a Hf1 O10 Zr4(100) slab [I4/m, no. 87] (film thickness 8.0 Å) was studied in PBE0@PBE, where its ionization potential equals 5.58 eV.
Within r2SCAN+D4, the (010) surface plane of sinoite (disilicon dinitride oxide) (film thickness 11.1 Å) is found to have an ionization potential of 6.79 eV.